First-principles data

a-Si0.91Mg0.09OxNy (N/(N+O) = 0.6) by r²SCAN+rVV10 (remark: a learned potential made the glass) => ρ 2.83 g/cm^3
a-SiOxNy (N/(N+O) = 0.67) by r²SCAN+rVV10 (remark: a learned potential made the glass) => optical dielectric constant 3.47, zero-frequency dielectric constant 7.12